Compound & Symmetry & Case & Functional & Result \\
\hline
SiCO4 & C2221 & -3.6% uniaxial strain along [001] & DFT (PBEsol) & longest distance from Si to its first shell of neighbours 1.638 Å; mean transverse strain 0.530 % \\
CrB-type calcium monosilicide & #63 & under 4 GPa pressure & DFT (PBEsol) & longest distance from Si to its first shell of neighbours 2.396 Å; change in volume -6.032 % \\